Computed values

According to r²SCAN+rVV10, a surface O atom (bonded to Si, and to W of the adsorbate; 0.8 Å below the adsorbate-free surface's top heavy atom) beside reacted WF6 (split into F5W (on O) and F (on Si)) on dehydrated amorphous SiO2 surface exposing strained silicon atoms and bearing 1.4 free OH groups per square nanometer (at a coverage of 0.69/nm²) (remark: one small patch, and a learned potential made the glass; the surface is metastable, as it has a lower form; other products may be lower) has an interatomic distance between bonded O and Si atoms of 1.66 Å and an O–W bond length to the adsorbate of 1.83 Å. According to r²SCAN+rVV10, a surface O atom (bonded to Si, and to Hf of the adsorbate; level with the adsorbate-free surface's top heavy atom) beside the adsorbed product of the step O-H* + HfCl4 → O-HfCl3* + HCl on OH-terminated 4H-SiC(0001) (one OH per surface Si atom) (at a coverage of 1.02/nm²) (remark: an idealized termination; the product may have lower forms) has an interatomic distance between bonded O and Si atoms of 1.62 Å and an O–Hf bond length to the adsorbate of 1.97 Å. At the r²SCAN+rVV10 level, an O atom (bonded to 2 Si of the surface; accepting an H bond from O) of reacted H2O2 (split into O (on Si) and H2O (with no bond to the surface)) on Si(100)-(2×1), with one H on each dimer atom (coverage 0.85 per nm²) (remark: other products may be lower) shows an O–Si bond length to the surface of 1.67 Å, a hydrogen-bond distance to the H of the donor O–H group of 1.96 Å and a height z (z = 0 at the top heavy atom of the adsorbate-free surface) of 0.7 Å. At the r2SCAN level, a complex of an oxygen interstitial and an oxygen interstitial (O_i–O_i) in beta-Si3N4 (C1 geometry, q = -1) shows a smallest bond length r(O–Si) at the defect centre of 1.592 Å, an average distance to 2 neighbouring Si atoms from the defect O whose closest Si is further away of 1.661 Å, a N-N bond distance at the defect site of 1.371 Å and a total magnetic moment (spin contribution) of 1 μB.